{"formula": "Ca6FeN5", "sg": "P63/mcm", "case": "neutral N interstitial, 24-atom cell, from the pure elements", "xc": "AM05", "remark": "doubtful: it includes the strain energy of another functional's geometry", "formation energy E_f [eV]": -0.58}
{"formula": "LiSrBi", "sg": "Pnma", "case": "neutral bismuth-on-strontium antisite (BiSr), 24-atom cell, chemical potentials of the pure elements", "xc": "AM05", "formation energy E_f [eV]": 2.60}
{"formula": "InGa₂P₂Sb", "sg": "Cm", "case": "neutral indium-on-gallium antisite (InGa) (next to 2 P and 2 Sb), 36-atom cell, chemical potentials of the pure elements", "xc": "PET-OMAD-S (machine-learned potential)", "formation energy E_f [eV]": 0.45}
{"formula": "WMoRu5Co", "sg": "Amm2", "case": "neutral W-on-Co antisite, 32-atom cell, from the pure elements", "xc": "HSE06", "remark": "doubtful: it includes the strain energy of another functional's geometry", "formation energy E_f [eV]": 0.12}
{"formula": "Ca₂Pd₃Au", "sg": "R-3m", "case": "neutral hydrogen interstitial (Hᵢ), 24-atom cell, chemical potentials of the pure elements", "xc": "PBEsol", "formation energy E_f [eV]": -0.04}
{"formula": "MgMnAu14", "sg": "P4/mmm", "case": "neutral Mg-on-Au antisite (site 2 of 5), 32-atom cell, from the pure elements", "xc": "PBEsol", "formation energy E_f [eV]": -1.53}
{"formula": "ScZrSi", "sg": "P-62m", "case": "neutral vacant zirconium site (VZr), 27-atom cell, chemical potentials of the pure elements", "xc": "r2SCAN", "formation energy E_f [eV]": 2.78}
{"formula": "WTiSn₂S₈", "sg": "C2/m", "case": "neutral hydrogen interstitial (Hᵢ), 24-atom cell, chemical potentials of the pure elements", "xc": "PBEsol", "formation energy E_f [eV]": 2.10}
{"formula": "tellurium(VI) oxide", "sg": "P6₃22", "case": "neutral vacant tellurium site (VTe), 48-site supercell, μ_O at the O-rich limit", "xc": "r2SCAN", "remark": "doubtful", "formation energy E_f [eV]": 8.52}
{"formula": "Nb₂Ni₂GeSi", "sg": "P4mm", "case": "neutral silicon-on-germanium antisite (SiGe), 24-atom cell, chemical potentials of the pure elements", "xc": "r2SCAN", "formation energy E_f [eV]": -0.70}
{"formula": "Hg₄ZnSeTe₄", "sg": "I-4", "case": "neutral vacant tellurium site (VTe), 30-atom cell, chemical potentials of the pure elements", "xc": "PET-OMAD-S+D3(BJ) (machine-learned potential)", "formation energy E_f [eV]": 1.57}
{"formula": "Fe₂Pt₉Zn", "sg": "P4/mmm", "case": "neutral vacant platinum site (VPt) (site 1 of 4), 48-atom cell, chemical potentials of the pure elements", "xc": "SevenNet-0 (machine-learned potential)", "formation energy E_f [eV]": 0.69}
{"formula": "VRu₂Zn", "sg": "Fm-3m", "case": "neutral vacant ruthenium site (Va_Ru), 32-atom cell, chemical potentials of the pure elements", "xc": "r2SCAN", "formation energy E_f [eV]": 1.90}
{"formula": "Ag₆Sn₅", "sg": "C2/m", "case": "neutral vacant silver site (VAg) (12-fold site), 33-site supercell, μ_Ag at the Ag-rich limit", "xc": "PBEsol", "formation energy E_f [eV]": 0.66}
{"formula": "La2Se3", "sg": "P21/m", "case": "neutral Se vacancy (4-fold site), 30-atom cell, Se-rich", "xc": "r2SCAN", "formation energy E_f [eV]": 3.32}
{"formula": "Rb₂Mn₃Se₄", "sg": "Ibam", "case": "neutral vacant manganese site (VMn) (site 1 of 2), 36-atom cell, chemical potentials of the pure elements", "xc": "HSE06", "remark": "not the ground state; doubtful: it includes the strain energy of another functional's geometry", "formation energy E_f [eV]": 3.80}